At the PET-OMat-S (machine-learned potential) level, TaIr2Al5 (I4/mmm) (on the lattice of TaCo2Al5) shows a modulus of rigidity (Hill average) of 112.3 GPa, a Hill-averaged Young's modulus of 289.3 GPa, a C11 of 348.1 GPa, a C12 of 185.0 GPa, a C13 of 178.0 GPa and a C33 of 284.8 GPa.
According to PET-OMat-S (machine-learned potential), Pd7Mn (#166) has a modulus of rigidity (Hill average) of 46.03 GPa, a Hill-averaged Young's modulus of 124.8 GPa, a polycrystalline Poisson's ratio ν (Hill average) of 0.356, a v_L (polycrystal) of 4.345 km s⁻¹, a v_t (polycrystal) of 2.054 km s⁻¹ and a Debye temperature from elastic constants of 277.7 K.
At the PET-OMAD-S (machine-learned potential) level, Hf4WC5 (#160) shows a modulus of rigidity (Hill average) of 36.15 GPa, a Hill-averaged Young's modulus of 101.3 GPa, a C11 of 235.3 GPa, a C12 of 178.2 GPa, a C13 of 141.4 GPa and a C33 of 184.4 GPa.
According to MACE-MPA-0 (machine-learned potential), MnRu5Ga4 (P4/mmm) has a modulus of rigidity (Hill average) of 99.26 GPa, a Hill-averaged Young's modulus of 256.9 GPa, a C11 of 325.3 GPa, a C12 of 146.1 GPa, a C13 of 146.7 GPa and a C33 of 344.4 GPa.
At the PET-MAD-S 1.6 (machine-learned potential) level, Hg2SiTe4 (#1) shows a modulus of rigidity (Hill average) of 9.71 GPa, a Hill-averaged Young's modulus of 24.84 GPa, a maximum zone-centre vibrational frequency of the computational cell of 363.3 cm^-1, a relative energy vs. I-4 ordering of 47.44 meV atom⁻¹, a polycrystalline Poisson's ratio ν (Hill average) of 0.279 and a v_L (polycrystal) of 2.224 km s⁻¹.
At the PET-OMat-S (machine-learned potential) level, Al2PtCo3Ir2 (#47) shows a modulus of rigidity (Hill average) of 84.29 GPa, a Hill-averaged Young's modulus of 220.4 GPa, a polycrystalline Poisson's ratio ν (Hill average) of 0.307, a v_L (polycrystal) of 4.845 km s⁻¹, a v_t (polycrystal) of 2.555 km s⁻¹ and a Debye temperature from elastic constants of 361.5 K.
According to MACE-MPA-0 (machine-learned potential), Ni12V2Si7 (#147) has a modulus of rigidity (Hill average) of 43.45 GPa, a Hill-averaged Young's modulus of 119.5 GPa, a C11 of 270.6 GPa, a C12 of 106.6 GPa, a C13 of 170.7 GPa and a C33 of 159.4 GPa.
According to PET-OMat-S (machine-learned potential), Ir6Ti2B (#225) has a modulus of rigidity (Hill average) of 142.5 GPa, a Hill-averaged Young's modulus of 364.5 GPa, a C11 of 463.0 GPa, a C12 of 181.6 GPa, a C44 of 143.7 GPa and a polycrystalline Poisson's ratio ν (Hill average) of 0.279.
At the PET-OMat-S (machine-learned potential) level, NiPdTa2Si4 (#6) shows a modulus of rigidity (Hill average) of 64.24 GPa, a Hill-averaged Young's modulus of 170.6 GPa, a polycrystalline Poisson's ratio ν (Hill average) of 0.328, a v_L (polycrystal) of 5.291 km s⁻¹, a v_t (polycrystal) of 2.679 km s⁻¹ and a Debye temperature from elastic constants of 363.9 K.
According to SevenNet-0 (machine-learned potential), Pd3Cu5Ru (#44) has a modulus of rigidity (Hill average) of 37.46 GPa, a Hill-averaged Young's modulus of 103.9 GPa, a polycrystalline Poisson's ratio ν (Hill average) of 0.387, a v_L (polycrystal) of 4.473 km s⁻¹, a v_t (polycrystal) of 1.919 km s⁻¹ and a Debye temperature from elastic constants of 271.9 K.
According to SevenNet-0+D3(BJ) (machine-learned potential), PdCs2F3Br (#38) has a modulus of rigidity (Hill average) of 7.89 GPa, a Hill-averaged Young's modulus of 20.59 GPa, a polycrystalline Poisson's ratio ν (Hill average) of 0.305, a v_L (polycrystal) of 2.496 km s⁻¹, a v_t (polycrystal) of 1.322 km s⁻¹ and a Debye temperature from elastic constants of 147.1 K.
At the PET-OMat-S (machine-learned potential) level, LiYbTe2 (Fd-3m) shows a modulus of rigidity (Hill average) of 20.50 GPa, a Hill-averaged Young's modulus of 51.42 GPa, a maximum zone-centre vibrational frequency of the computational cell of 207.7 cm^-1, a relative energy vs. R-3m ordering of 0.592 meV atom⁻¹, a polycrystalline Poisson's ratio ν (Hill average) of 0.254 and a v_L (polycrystal) of 3.112 km s⁻¹.